Computed values

N_O in the TiN(001)/m-HfO2(010)/TiN(001) stack with 7.5 excess O per nm², interface #1, 4.5 Å from the electrode's outermost atomic layer, in the monoclinic phase of HfO2, CN = 3 (Hf), 9.4×10¹³/cm² by HSE06 (remark: one site in one model) -> stable charge state for EF at the electrode Fermi level -1 e, Bader electron transfer from the defect to the electrode -0.37, distance from the N atom to its nearest bonded neighbour, Hf 2.020 Å, charge state of the N atom by Bader charge partitioning -1.73 e